First-principles data

MnCo₂Bi₃S₆ (space group C2/m); MACE-MPA-0 (machine-learned potential); volume per atom 21 Å³ per atom
rhombohedral β-CuCNS; PET-MAD-S 1.6 (machine-learned potential); formation energy 0.1 eV per atom
CuCoCl₃I (space group P1); SevenNet-l3i5 (machine-learned potential); G_VRH 2.97 GPa; Hill Young's modulus EH 7.42 GPa; ν_VRH 0.247; speed of sound (longitudinal, polycrystalline) 1.654 km/s; isotropic aggregate VS 0.958 km/s; Debye temperature from elastic constants 101.4 K
ordered Sn₀.₄Ge₀.₆S (space group Immm); DFT-r2SCAN; volume per atom 22 Å³ per atom